Simulation summary

crystal & space group & case & theory & remark & result \\
\hline
MnB2 & P6/mmm & N substituting for B, 1 in 16 & DFT (PBEsol) & - & D(E) averaged from about 0.4 eV below to about 0.4 eV above EF 0.371 states/eV per atom; net μ_spin per cell 0.000 μB; largest atomic spin magnetic moment 2.115 μB \\
Hf4NbC2N3 & C2/m & neutral nitrogen monovacancy (V_N) (next to 6 Hf), 30 atoms/cell & HLE17 & - & D(E) averaged from about 0.4 eV below to about 0.4 eV above EF 0.315 states/eV per atom \\
ordered MoS1.5Te0.5 & C2/m & neutral molybdenum monovacancy (V_Mo) (next to 4 S and 2 Te), 24 atoms/cell & hybrid DFT (HSE06) & - & calculated largest Eg near the Fermi energy 0.401 eV; calculated HOMO-LUMO energy gap ΔEHL 0.401 eV \\
Ti4Ag5Au & Amm2 & - & MACE-MPA-0 (machine-learned potential) & - & atomic volume 17.4 Å³ per atom \\
SrGa2B2O7 & Cmcm & nitrogen on the oxygen site (N_O) (site 4 of 4), x_N = 3.57% & DFT (PBEsol) & - & net μ_spin per cell 1 μB; largest atomic spin magnetic moment 0.443 μB \\
Ni3Sn & P63/mmc & - & DFT (r2SCAN) & - & D(E) averaged from about 0.4 eV below to about 0.4 eV above EF 0.802 states/eV per atom \\
V2Mo2Al3 & R-3m & neutral vanadium monovacancy (v_V), 28 atoms/cell & vdW-DF-C09 & - & D(E) averaged from about 0.4 eV below to about 0.4 eV above EF 0.614 states/eV per atom \\
LaY2Ni4Zn2 & C2/m & (010) surface, 4.1 Å film & DFT (r2SCAN) & doubtful & D(E) averaged from about 0.2 eV below to about 0.2 eV above EF 0.618 states/eV per atom \\
Ba4Mg3ZnGe4 & Imm2 & - & DFT (PBEsol) & - & atomic volume 28.9 Å³ per atom \\
W2Co3Ni3 & R32 & - & LAK & - & D(E) averaged from about 0.4 eV below to about 0.4 eV above EF 0.746 states/eV per atom \\
CsRb4CuSb2 & R-3m & - & TPSS & doubtful: it includes the strain energy of another functional's geometry & formation enthalpy -0.34 eV atom⁻¹ \\
Ru5NiAl6 & P4/mmm & - & r²SCAN+rVV10+SOC & - & D(E) averaged from about 0.4 eV below to about 0.4 eV above EF 0.606 states/eV per atom \\